When Al(tBu)3 adsorbed on α-cristobalite SiO2(101) with 4.9 single silanols per nm² (coverage 0.61 × 10¹⁴ cm⁻², molecular state) is calculated with r2SCAN+rVV10 (remark: this method missed its lab check), the adsorption energy E_ads (negative = exothermic) is -1.57 eV. We ran RPA@PBEsol//r2SCAN+rVV10 on HCl on Si(111) whose top Si atoms each carry one Cl (coverage 0.87 × 10¹⁴ cm⁻², molecular state) (remark: not checked against measurements) and found that its adsorption energy E_ads (negative = exothermic) is -0.11 eV.